optB86b-vdW on r2SCAN geometries gives Si_Al in cubic Mo3Al intermetallic [Pm-3n, #223] (remark: not checked against measurements) a Si impurity formation energy, referenced to bulk Si and bulk Al of -0.32 eV.
DFT (r2SCAN) predicts that Cd_Mo in orthorhombic molybdenum carbide (Mo2C) [Pbcn, #60] (rich limits from the elemental reference phases or the onset of spontaneous vacancy formation, neglecting secondary compound phases) (remark: not checked against measurements) has a Cd impurity formation energy in the Mo-rich limit, referenced to bulk Cd of 2.72 eV and a Cd impurity formation energy in the C-rich limit, referenced to bulk Cd of 2.47 eV.